{"compound": "Li₂W₂O₇", "space_group": "P-1, No. 2", "system": "+1% (001) biaxial strain", "method": "optB88-vdW", "effective mass of electrons [m₀]": 3.68}
{"compound": "Ag₆STeBr₂", "space_group": "C2, No. 5", "method": "PBE", "effective mass of electrons [m₀]": 0.11}
{"compound": "SiGe", "space_group": "R-3m, No. 166", "system": "+1.5% (0001) biaxial strain", "method": "PBE", "remark": "doubtful: the gap is so narrow that the bands may be inverted", "effective mass of electrons [m₀]": 0.05}
{"compound": "Zn4TeSe3", "space_group": "P-43m", "system": "at 8 GPa", "method": "PBE", "effective mass of electrons [m₀]": 0.12}
{"compound": "WMo3S7Se", "space_group": "P3m1", "system": "+2% biaxial strain in the (0001) plane, other dimensions held", "method": "vdW-DF-C09", "remark": "doubtful: the gap is so narrow that the bands may be inverted", "effective mass of electrons [m₀]": 0.61}
{"compound": "Mn2STe", "space_group": "Pm", "method": "r2SCAN+rVV10", "effective mass of electrons [m₀]": 1.28}
{"compound": "Sc2In2BN5", "space_group": "Cm", "method": "PBEsol", "effective mass of electrons [m₀]": 0.25}
{"compound": "ScPb₂NbO₆", "space_group": "Pmm2, No. 25", "system": "-1.5% (010) biaxial strain", "method": "r2SCAN", "remark": "doubtful", "effective mass of electrons [m₀]": 1.06}